First-principles data

Formula & Space group & System & Method & Remark & Result \\
\hline
transition state for B penetration into the Rh(100) surface & - & between the most favorable on-surface site and the most favorable site in the first 2.15 Å below the surface, 1.7 B atoms/nm² & rev-vdW-DF2 & - & lower transverse-mode frequency of boron in the rigid-lattice approximation 203 cm^-1; frozen-host vibration frequency of the boron atom for the harder of its two modes transverse to the path 766 cm^-1 \\
alpha-Al2O3 & R-3c & N on O's site next to Si on Al's site, charge +1, spin 1/2, about C1 symmetry, nucleus: O with 4 Al at 1.85 to 2.03 Å, 2.72 Å from the atom with the most spin & HSE06 & - & ¹⁷O isotropic hyperfine coupling constant -12.0 MHz; electron–nuclear dipolar coupling constant T for ¹⁷O (A∥ = A$_{iso}$ + 2T) -6.51 MHz; electric quadrupole interaction constant eQV_zz/h of O-17 2.35 MHz; asymmetry parameter η 0.60; local spin population from Voronoi analysis 0.037 electrons; s contribution to the site's PAW-sphere spin magnetisation 0.002 electrons \\
amorphous Ga-Zn-O with Ga:Zn = 1:2 & - & O atom (bonded to 1 Ga and 2 Zn; 2.79 Å from the defect) at an O vacancy holding one H (charge -1; as H on metal; the missing O was bonded to 1 Ga and 2 Zn; nearest metals Zn at 1.3 Å, Zn at 2.0 Å, Ga at 2.7 Å, Ga at 3.2 Å and Ga at 3.4 Å) & LAK on r2SCAN geometries & such values missed their lab check; a learned potential made the glass; metals trap two of the electrons, and in HSE06 such forms are almost never as stable as charge +1 & ¹⁷O quadrupolar coupling constant C_Q 4.39 MHz \\
amorphous In-Ga-O with In:Ga = 1:1 & - & O atom (bonded to 2 In and 1 Ga; 2.28 Å from the defect) at an O vacancy (charge +2; the missing O was bonded to 4 In; nearest metals In at 2.1 Å, In at 2.2 Å, In at 2.2 Å, In at 2.2 Å and Ga at 3.4 Å) & LAK on r2SCAN geometries & such values missed their lab check; a learned potential made the glass & ¹⁷O quadrupolar coupling constant C_Q 6.14 MHz \\
an N dangling bond (backed by two Si) with added H near the interface of Si3N4 on Si(001) & - & 3.3 Å into the amorphous Si3N4 from interface 2 & HSE06 & one site in one model; a lower structure may be missing; not checked against measurements & H binding energy (positive if bound) relative to interstitial H 4.3 Å into amorphous Si$_3$N$_4$, Fermi level at the VBM of Si 1.78 eV; E$_{bind}$(H) referenced to H interstitial 4.3 Å deep in a-Si$_3$N$_4$, E$_F$ = (E$_V$ + E$_C$)/2 of Si, positive for binding 1.78 eV; binding energy of H referenced to interstitial H (4.3 Å into the amorphous Si$_3$N$_4$), Fermi energy at the CBM of Si, positive = bound 1.62 eV \\
an O dangling bond (backed by two Al) with added H near the interface of amorphous Al2O3 on monolayer MoS2 & - & 1.3 Å into the amorphous Al2O3 from interface 1 & HSE06+D3(BJ) & one site in one model; the defect moves or rebonds away from this site; includes a wider rearrangement of the stack; its depth differs with its charge; a lower structure may be missing; not checked against measurements & H binding energy vs. the free atom, positive when bound, E$_F$ at the 1L-MoS$_2$ VBM 4.09 eV \\
zinc-blende gallium arsenide & - & As$_{Ga}$-Se$_{As}$ pair, charge +1, atom: Se with 3 Ga at 2.45 to 2.46 Å and 1 As at 3.02 Å, part of the defect & PBEsol ΔSCF on r2SCAN geometries & such values missed their lab check, which had only other elements; one k-point can split like atoms by about 0.3 eV & Se 3d core-level binding energy shift relative to substitutional Se on the As site in charge state +1 -0.75 eV \\
amorphous multicomponent oxide with In, Ga and Zn cations in a mole ratio of 2:1:3 & - & O atom (bonded to 1 In and 3 Zn; 3.05 Å from the defect) at an O vacancy (charge 0; the missing O was bonded to 3 In and 1 Zn; nearest metals In at 2.2 Å, In at 2.3 Å, Zn at 2.4 Å, Zn at 3.2 Å and Zn at 3.2 Å) & r²SCAN & such values missed their lab check; a learned potential made the glass; it may ionize in a larger cell; includes a lasting rearrangement of the glass; the sign means little, as η is near 1 & ¹⁷O quadrupolar coupling constant C_Q -1.29 MHz; electric field gradient asymmetry parameter 1 \\